First-principles data

r2SCAN meta-GGA run on cubic Hf-Mo-Pd compound Hf2MoPd (Fm-3m) finished: shear modulus of elasticity = 77 GPa, elastic modulus (E) = 201 GPa
r2SCAN meta-GGA run on orthorhombic SrNi5As3 (strontium nickel arsenide) (Cmcm) finished: bulk modulus B0 = 133 GPa
r2SCAN meta-GGA run on HfTi2Sb (Cmcm) finished: spin polarization of the current (negative for minority spin) = 0.00 %, lowest intraband plasma frequency over all polarization directions = 1.71 eV, maximum plasma frequency over all directions = 3.57 eV, product of bulk resistivity and electron mean free path = 22.2 10⁻¹⁶ Ω m², resistivity × electron MFP, best axis = 16.7 10⁻¹⁶ Ω m², worst-axis ρλ product = 58.8 10⁻¹⁶ Ω m²
r2SCAN meta-GGA run on monoclinic Al3AsSe3 (Cm) finished: ΔHf = -0.9 eV per atom
r2SCAN meta-GGA run on rhombohedral CsMnH3 (cesium manganese hydride) (R-3m) (remark: the magnetic order is undecided) finished: maximum atomic magnetic moment μ_max = 3.67 Bohr magnetons, Js = 0.00 T, energy advantage of parallel spin alignment over the best alternative arrangement = 0.0 meV per magnetic atom
r2SCAN meta-GGA run on cubic Pd3S4 (palladium sulfide) (Fd-3m) finished: ΔHf = -0.3 eV per atom
PBEsol, with HSE06's band energies run on tetragonal AgHg2AlS4 (silver mercury aluminum sulfide) (I-42m) finished: weighted electron mobility μ(m*_DOS/me)^(3/2) = 23 cm²/Vs, electron mobility μn parallel to c (tetragonal, trigonal or hexagonal symmetry) = 360 cm²/Vs
r2SCAN+rVV10 run on monoclinic SnZnCu2Te3Se (Cm) finished: magnetic moment per atom = 0.0 Bohr magnetons per atom
the Bethe-Salpeter equation for an X-ray absorption spectrum (on r2SCAN's bands) run on monoclinic B2F4 (P21/c) (remark: at one of F's 2 sites) finished: X-ray absorption cross section at the first maximum of the fluorine K edge from the Bethe–Salpeter equation = 1.18 Mb
at 0 K, r2SCAN run on rhombohedral TiK2Si3O9 (R3) finished: max. clamped EO coefficient rij = 2.39 pm/V, largest clamped electro-optic figure of merit n³r/ε with ε along the field = 1.23 pm/V, constant-strain EO figure of merit n³r in the most favorable direction = 11.5 pm/V
r2SCAN+rVV10 run on Sr6Nb7O21 (R-3) finished: reflectance contrast between polarisations at 633 nm = 2 points
HSE06 hybrid DFT run on CaTm2O4 (Fd-3m) (remark: 4f levels left out) finished: theoretical VBM–CBM gap = 5.7 eV
r2SCAN+U run on monoclinic Sr3Ga2P4 (strontium gallium phosphide) (C2/c), (100) slab finished: surface energy γ = 0.7 J m-2
r2SCANh run on α-V2Zn3O8 finished: atomic volume = 11 A^3/atom
r2SCAN+rVV10 run on NaCl-type LaO finished: shear modulus of elasticity = 68 GPa, elastic modulus (E) = 175 GPa
rev-vdW-DF2 run on trigonal Al2Mg2Se4S (P-3m1) finished: density = 3.66 g cm⁻³, ΔE vs. competing phases = 32 meV per atom